r2SCAN+rVV10 run on MgTl₂SnS₄ in No. 121, neutral sulfur interstitial, relative to the pure elements, supercell of 32 atoms finished: defect formation energy = 1.15 eV
N12 run on SnGeSi₄ in No. 119, neutral antisite germanium on the silicon sublattice (next to 2 Ge and 2 Si), relative to the pure elements, supercell of 30 atoms (remark: doubtful: it includes the strain energy of another functional's geometry) finished: defect formation energy = -0.09 eV
DFT-HSE06 run on Mg3Pt2Au in P4/mmm, neutral Mg-on-Au antisite, 54-atom cell, from the pure elements (remark: doubtful: it includes the strain energy of another functional's geometry) finished: defect formation energy = 0.83 eV
DFT-PBEsol run on Bi₅S₈ in No. 216, neutral sulfur monovacancy (4-fold site), supercell size: 26 atoms, chemical potential limit: Bi-rich finished: defect formation energy = -0.75 eV
optB88-vdW run on Rb₂IrF₆ in No. 225, neutral rubidium monovacancy, relative to the pure elements, supercell of 36 atoms (remark: doubtful: it includes the strain energy of another functional's geometry) finished: defect formation energy = 5.53 eV
WC run on Au₂InSn₃ in No. 187, neutral gold monovacancy (next to 2 Au and 6 Sn), relative to the pure elements, supercell of 36 atoms (remark: doubtful: it includes the strain energy of another functional's geometry) finished: defect formation energy = 0.64 eV
DFT (LDA) run on Ti₆GaSn₂ in No. 157, neutral hydrogen at an interstitial site, relative to the pure elements, supercell of 27 atoms (remark: doubtful: it includes the strain energy of another functional's geometry) finished: defect formation energy = -1.13 eV
DFT-r2SCAN run on Nb₃Ru₅Co₂Ag₂ in No. 6, neutral antisite silver on the ruthenium sublattice (next to 2 Co, 4 Nb and 6 Ru), relative to the pure elements, supercell of 24 atoms (remark: doubtful) finished: defect formation energy = 1.33 eV
PET-MAD-S 1.6 (machine-learned potential) run on HfZrAu₂Ge₄ in No. 99, neutral hafnium monovacancy, relative to the pure elements, supercell of 32 atoms finished: defect formation energy = 2.76 eV
MACE-MPA-0 (machine-learned potential) run on KAgCO₃ in No. 54, neutral carbon monovacancy, relative to the pure elements, supercell of 24 atoms finished: defect formation energy = 7.61 eV
PET-OMAD-S (machine-learned potential) run on RbAgBr₃ in No. 87, neutral silver monovacancy (site 2 of 2), relative to the pure elements, supercell of 30 atoms finished: defect formation energy = 1.31 eV
DFT-r2SCAN run on MnIr₃ in No. 139, neutral boron at an interstitial site, supercell size: 32 atoms, chemical potential limit: Ir-rich finished: defect formation energy = 1.05 eV
SevenNet-l3i5 (machine-learned potential) run on HfAuZn₄ in No. 191, neutral antisite gold on the hafnium sublattice, relative to the pure elements, supercell of 36 atoms finished: defect formation energy = 1.15 eV
DFT-PBEsol run on TiWRu₃Co₃ in No. 115, neutral antisite cobalt on the ruthenium sublattice (next to 6 Co, 2 Ru, 2 Ti and 2 W), relative to the pure elements, supercell of 32 atoms finished: defect formation energy = -0.01 eV
PET-OMat-S (machine-learned potential) run on Pt₂NiAgCu₈ in No. 10, neutral copper monovacancy (site 5 of 5), relative to the pure elements, supercell of 24 atoms finished: defect formation energy = 1.35 eV
r2SCAN+SOC run on Ge2Si3C5 in Imm2, neutral C-on-Ge antisite (next to 2 C), 50-atom cell, from the pure elements (remark: doubtful: it includes the strain energy of another functional's geometry) finished: defect formation energy = 0.22 eV
DFT-HSE06 run on Ag₃Zn₃Al₂ in No. 12, neutral antisite aluminum on the silver sublattice (14-fold site), relative to the pure elements, supercell of 32 atoms (remark: doubtful: it includes the strain energy of another functional's geometry) finished: defect formation energy = 0.42 eV
DFT-HSE06 run on WMo₅N₃ in No. 156, neutral nitrogen monovacancy (site 1 of 3), relative to the pure elements, supercell of 36 atoms (remark: doubtful: it includes the strain energy of another functional's geometry) finished: defect formation energy = 1.50 eV
optB88-vdW run on Ti₂Rh₃Cu in No. 164, neutral rhodium monovacancy (next to 3 Cu, 6 Rh and 5 Ti), relative to the pure elements, supercell of 36 atoms (remark: doubtful: it includes the strain energy of another functional's geometry) finished: defect formation energy = 1.92 eV
DFT-PBEsol run on HfGe2Si3N8 in C2/m, neutral Ge-on-Si antisite (4-fold site), 56-atom cell, from the pure elements (remark: doubtful: the cell isn't fully relaxed) finished: defect formation energy = 1.88 eV
MACE-MPA-0 (machine-learned potential) run on ScTeS in No. 63, neutral oxygen at an interstitial site, relative to the pure elements, supercell of 36 atoms finished: defect formation energy = -2.39 eV
optB86b-vdW run on TiRuNiAl in No. 216, neutral antisite aluminum on the nickel sublattice, relative to the pure elements, supercell of 32 atoms (remark: doubtful: it includes the strain energy of another functional's geometry) finished: defect formation energy = 0.72 eV
DFT-r2SCAN run on LaMn₂Rh₃ in No. 191, neutral antisite lanthanum on the manganese sublattice, relative to the pure elements, supercell of 36 atoms finished: defect formation energy = 0.49 eV
TPSS run on Ta₂Ru₃Si₂ in No. 160, neutral antisite silicon on the ruthenium sublattice (site 1 of 3), relative to the pure elements, supercell of 28 atoms (remark: doubtful: it includes the strain energy of another functional's geometry) finished: defect formation energy = 3.40 eV